DFT results

With r2SCAN+rVV10, we obtain for an MFM capacitor at 0 V (ferroelectric: Pca21 Hf₀.₅Zr₀.₅O₂ (111), both electrodes: Pt (111)) (6 cation planes thick, ordered alloy, fcc Pt strained to fit the film, abrupt single-domain model, polarization counted from cubic fluorite, with 1/2 O added and 1/2 H added for each outermost cation at its top interface, polarized away from the top interface) (remark: the same calculation in HSE06 missed its lab check; an electrode reconstructed) an electron barrier (interface that the polarization points away from) of 2.93 eV, an electron barrier (interface that the polarization points toward) of 2.37 eV, a hole barrier (interface that the polarization points away from) of 1.66 eV and a hole barrier (interface that the polarization points toward) of 2.22 eV. Calculations on a shorted capacitor of polar (Pca21) ZrO2 (001) between W(110) electrodes (8 cation planes thick, bcc W strained to fit the film, abrupt single-domain model, polarization counted from cubic fluorite, with 1/2 O removed for each outermost cation at its top interface, polarized toward the top interface) with TASK on r2SCAN+rVV10 geometries (remark: the same calculation in HSE06 missed its lab check) yield an electron barrier (interface that the polarization points away from) of 1.82 eV, an electron barrier (interface that the polarization points toward) of 1.61 eV, a hole barrier (interface that the polarization points away from) of 3.31 eV and a hole barrier (interface that the polarization points toward) of 3.52 eV. Calculations on a shorted capacitor of polar (Pca21) ZrO2 (001) between N-ended ZrN(111) electrodes (8 cation planes thick, rock-salt ZrN strained to fit the film, single domain, polarization counted from cubic fluorite) with TASK on r2SCAN+rVV10 geometries (remark: the same calculation in HSE06 missed its lab check; the electrode is strained by up to 6.2%; an electrode reconstructed; an interface reacted) yield an electron barrier (interface that the polarization points away from) of 2.38 eV, an electron barrier (interface that the polarization points toward) of 1.62 eV, a hole barrier (interface that the polarization points away from) of 2.80 eV and a hole barrier (interface that the polarization points toward) of 3.56 eV. Calculations on an MFM capacitor at 0 V (ferroelectric: Pca21 Hf₀.₅Zr₀.₅O₂ (111), both electrodes: Rh (111)) (6 cation planes thick, ordered alloy, fcc Rh strained to fit the film, abrupt single-domain model, polarization counted from cubic fluorite, with 1/2 O added for each outermost cation at its top interface, polarized away from the top interface) with LDA on r2SCAN+rVV10 geometries (remark: the same calculation in HSE06 missed its lab check) yield an electron barrier (interface that the polarization points away from) of 2.25 eV, an electron barrier (interface that the polarization points toward) of 1.88 eV, a hole barrier (interface that the polarization points away from) of 1.70 eV and a hole barrier (interface that the polarization points toward) of 2.06 eV. With PBEsol with a finer k-mesh on r2SCAN+rVV10 geometries, we obtain for a shorted capacitor of tetragonal (P4mm) PbTiO3 (001) between Au(001) electrodes (16 cation planes thick, ending in TiO2 below and PbO above, fcc Au strained to fit the film, abrupt single-domain model, polarized toward the top interface) (remark: the same calculation in HSE06 missed its lab check; the electrode is strained by up to 5.7%; a band edge may be pinned at the Fermi level) an electron barrier (interface that the polarization points away from) of 1.08 eV, an electron barrier (interface that the polarization points toward) of 0.26 eV, a hole barrier (interface that the polarization points away from) of 0.57 eV and a hole barrier (interface that the polarization points toward) of 1.39 eV. Calculations on tetragonal (P4mm) PbZr₀.₅Ti₀.₅O₃(001) sandwiched between short-circuited Cr(001) electrodes (16 cation planes thick, ending in (Zr,Ti)O2 below and PbO above, ordered alloy, bcc Cr strained to fit the film, abrupt single-domain model, polarized toward the top interface) with PBEsol on r2SCAN+rVV10 geometries (remark: the same calculation in HSE06 missed its lab check; sensitive to spin; a band edge may be pinned at the Fermi level) yield an electron barrier (interface that the polarization points away from) of 0.36 eV, an electron barrier (interface that the polarization points toward) of 0.25 eV, a hole barrier (interface that the polarization points away from) of 2.04 eV and a hole barrier (interface that the polarization points toward) of 2.15 eV. With PBEsol on r2SCAN+rVV10 geometries, we obtain for a shorted Hf₀.₅Zr₀.₅O₂ FeCAP (Pca21 phase, (001) orientation) with RuAl(110) on both sides (8 ML (cation planes), ordered, CsCl-type RuAl strained in-plane to the film, sharp interfaces, single domain, cubic-fluorite reference for P, 1/2 extra F per terminal cation at the top interface, P toward the top interface) (remark: the same calculation in HSE06 missed its lab check) an electron barrier (interface that the polarization points away from) of 1.46 eV, an electron barrier (interface that the polarization points toward) of 1.89 eV, a hole barrier (interface that the polarization points away from) of 2.58 eV and a hole barrier (interface that the polarization points toward) of 2.15 eV. Calculations on a shorted MIM structure with HfN(001) plates and a (001)-oriented Pca2_1 Hf₀.₅Zr₀.₅O₂ insulator (ordered alloy, 8 cation layers thick, HfN (NaCl structure) strained to the film's in-plane lattice, single-domain state, abrupt interfaces, polarization zero at cubic fluorite) with PBEsol on r2SCAN+rVV10 geometries (remark: the same calculation in HSE06 missed its lab check; the film became distorted at an interface) yield an electron barrier (interface that the polarization points away from) of 1.79 eV, an electron barrier (interface that the polarization points toward) of 0.86 eV, a hole barrier (interface that the polarization points away from) of 2.23 eV and a hole barrier (interface that the polarization points toward) of 3.17 eV. Calculations on a slab of hexagonal wurtzite Ga₀.₆₇Sc₀.₃₃N(0001) in contact on both sides with the Ti-terminated surface of short-circuited TiB₂(0001) electrodes (8 cation monolayers, ordered supercell with zigzag chains of the less abundant cation, AlB₂-type TiB₂ strained to match the film in-plane, single-domain) with r2SCAN+rVV10 (remark: the same calculation in HSE06 missed its lab check; the electrode is strained by up to 5.3%; an interface reacted; rough, as the potential in the film isn't linear) yield an electron barrier (interface that the polarization points away from) of 0.88 eV, an electron barrier (interface that the polarization points toward) of 1.23 eV, a hole barrier (interface that the polarization points away from) of 2.56 eV and a hole barrier (interface that the polarization points toward) of 2.20 eV. Calculations on a shorted capacitor of polar (Pca21) ZrO2 (001) between Mo(110) electrodes (8 cation planes thick, bcc Mo strained to fit the film, abrupt single-domain model, polarization counted from cubic fluorite, with 1/2 O removed for each outermost cation at its top interface, polarized away from the top interface) with PBEsol on r2SCAN+rVV10 geometries (remark: the same calculation in HSE06 missed its lab check) yield an electron barrier (interface that the polarization points away from) of 1.12 eV, an electron barrier (interface that the polarization points toward) of 1.18 eV, a hole barrier (interface that the polarization points away from) of 2.73 eV and a hole barrier (interface that the polarization points toward) of 2.67 eV. With HSE06 band edges on the r2SCAN+rVV10 line-up, we obtain for a shorted FeCAP made of (111)-oriented Pca21 Hf₀.₅Zr₀.₅O₂ and Ru(0001) electrodes (N = 6 cation planes, ordered solid solution, hcp Ru coherently strained to the film, abrupt single-domain slab, P measured from cubic Fm-3m fluorite, one monolayer of W in place of the top electrode's first plane, polarized away from the top interface) (remark: this method missed its lab check) an electron barrier (interface that the polarization points away from) of 1.98 eV, an electron barrier (interface that the polarization points toward) of 2.47 eV, a hole barrier (interface that the polarization points away from) of 3.75 eV and a hole barrier (interface that the polarization points toward) of 3.26 eV. Calculations on FE PbZr₀.₅Ti₀.₅O₃ (tetragonal, P4mm, (001) orientation) between the Co-terminated faces of two CoAl(001) electrodes shorted together (17 cation planes thick, ending in (Zr,Ti)O2, ordered alloy, CsCl-type CoAl strained to fit the film, abrupt single-domain model) with spin-polarized r2SCAN+rVV10 on geometries relaxed without spin (remark: the same calculation in HSE06 missed its lab check; sensitive to spin; a band edge is near the Fermi level in r2SCAN+rVV10, so carriers may spill into the film) yield an electron barrier (interface that the polarization points away from) of 0.97 eV, an electron barrier (interface that the polarization points toward) of 0.11 eV, a hole barrier (interface that the polarization points away from) of 1.85 eV and a hole barrier (interface that the polarization points toward) of 2.71 eV. Calculations on a parallel-plate capacitor of wurtzite-type Al₀.₆₇Sc₀.₃₃N(0001) with both Pd(001) plates grounded (monodomain ferroelectric 8 cation layers thick, fcc Pd strained to be commensurate with it, less abundant cation ordered into zigzag chains, sharp interfaces) with LDA on r2SCAN+rVV10 geometries (remark: the same calculation in HSE06 missed its lab check; the electrode is strained by up to 6.7%; an electrode reconstructed) yield an electron barrier (interface that the polarization points away from) of 1.66 eV, an electron barrier (interface that the polarization points toward) of 1.15 eV, a hole barrier (interface that the polarization points away from) of 0.93 eV and a hole barrier (interface that the polarization points toward) of 1.44 eV. Calculations on (0001)-oriented wurtzite Al₀.₆₇Sc₀.₃₃N between short-circuited titanium-terminated TiN(111) electrodes (film 8 cation planes thick, ordered alloy, zigzag chains of the rarer cation, NaCl-structure TiN coherently strained to the film, abrupt single-domain model, Nb-substituted first metal plane of the top electrode, P toward the top interface) with RPBE on r2SCAN+rVV10 geometries (remark: the same calculation in HSE06 missed its lab check; the electrode is strained by up to 5.6%) yield an electron barrier (interface that the polarization points away from) of 0.60 eV, an electron barrier (interface that the polarization points toward) of 1.50 eV, a hole barrier (interface that the polarization points away from) of 2.43 eV and a hole barrier (interface that the polarization points toward) of 1.54 eV. With r2SCAN+rVV10, we obtain for a shorted Hf₀.₅Zr₀.₅O₂ FeCAP (Pca21 phase, (001) orientation) with TiC(110) on both sides (8 cation planes thick, ordered alloy, rock-salt TiC strained to fit the film, single domain, polarization counted from cubic fluorite) (remark: the same calculation in HSE06 missed its lab check; an electrode reconstructed; an interface reacted) an electron barrier (interface that the polarization points away from) of 1.77 eV, an electron barrier (interface that the polarization points toward) of 1.24 eV, a hole barrier (interface that the polarization points away from) of 2.84 eV and a hole barrier (interface that the polarization points toward) of 3.37 eV. With HSE06 band edges on the r2SCAN+rVV10 line-up, we obtain for an MFM capacitor at V = 0 (film: Pca21 Hf₀.₅Zr₀.₅O₂ (001), both electrodes: TiN (111) with Ti termination) (8 cation planes thick, ordered alloy, rock-salt TiN strained to fit the film, abrupt single-domain model, polarization counted from cubic fluorite, with 1/2 O removed and 1/2 N added for each outermost cation at its top interface, polarized away from the top interface) (remark: this method missed its lab check; the film became distorted at an interface) an electron barrier (interface that the polarization points away from) of 1.54 eV, an electron barrier (interface that the polarization points toward) of 0.83 eV, a hole barrier (interface that the polarization points away from) of 4.19 eV and a hole barrier (interface that the polarization points toward) of 4.90 eV.